Within vdW-DF3-opt1, Cs2PdTe2 [Pbam] is found to have an E_form of -0.86 eV per atom.